[PBE] trigonal MgCdSe2 in P3m1, (11-20) slab, 6.5 Å thin film: surface energy σ = 0.34 J/m2
[PBE+D3(BJ)] trigonal Al2NP in P3m1, (11-20) slab, 10.5 Å thin film: calculated minimum direct energy gap = 0.985 eV
[PBEsol] tetragonal HfZrO4 in I41/a, (110) slab, 3.6 Å thin film: surface energy σ = 0.99 J/m2
[PBE+D3(BJ)] TiSnTaS6 in P3m1, neutral S vacancy (site 3 of 6), 36-atom cell: average outward relaxation of the first-neighbor shell around the defect = 0.339 Å, maximum host-atom displacement = 0.367 Å